{"compound": "L12 HfPt3", "space_group": "Pm-3m", "method": "r²SCAN", "magnetic moment [Bohr magnetons per atom]": 0.00}
{"compound": "Na6BiSb", "space_group": "P-6m2", "method": "GGA-PBE", "magnetic moment [Bohr magnetons per atom]": 0.00}
{"compound": "Tl2HgO2", "space_group": "P2_1/c", "method": "rev-vdW-DF2", "magnetic moment [Bohr magnetons per atom]": 0.00}
{"compound": "Cu2As2O7", "space_group": "C2/m", "method": "r²SCAN", "magnetic moment [Bohr magnetons per atom]": 0.00}
{"compound": "BaAl2Se4", "space_group": "P4/nbm", "method": "r2SCAN+rVV10", "magnetic moment [Bohr magnetons per atom]": 0.00}
{"compound": "LaHoSeS2", "space_group": "Pnma", "method": "GGA-PBE", "remark": "4f moments left out", "magnetic moment [Bohr magnetons per atom]": 0.00}
{"compound": "MgFeGe", "space_group": "P4/nmm", "method": "r2SCAN+rVV10", "magnetic moment [Bohr magnetons per atom]": 0.83}
{"compound": "Co3Ni", "space_group": "P6_3/mmc", "method": "r²SCAN", "magnetic moment [Bohr magnetons per atom]": 1.51}
{"compound": "NaI·H2O", "space_group": "Pmma", "method": "r2SCAN+rVV10", "magnetic moment [Bohr magnetons per atom]": 0.00}
{"compound": "Ta4NiP", "space_group": "P4/mcc", "method": "r2SCAN+rVV10", "magnetic moment [Bohr magnetons per atom]": 0.00}
{"compound": "Nb2VO6", "space_group": "P4_2/mnm", "method": "r2SCAN+rVV10", "magnetic moment [Bohr magnetons per atom]": 0.00}
{"compound": "YbMo6S8", "space_group": "P-1", "method": "r²SCAN", "magnetic moment [Bohr magnetons per atom]": 0.00}
{"compound": "RbNiO2", "space_group": "Cmcm", "method": "r2SCAN+rVV10", "remark": "the magnetic order is undecided", "magnetic moment [Bohr magnetons per atom]": 0.00}
{"compound": "FeNiSi", "space_group": "P63/mmc", "method": "r2SCAN+rVV10", "magnetic moment [Bohr magnetons per atom]": 0.00}
{"compound": "CuMnF4", "space_group": "C2/m", "method": "HSE", "magnetic moment [Bohr magnetons per atom]": 0.67}
{"compound": "LaThPN4", "space_group": "P-3m1", "method": "r²SCAN", "magnetic moment [Bohr magnetons per atom]": 0.00}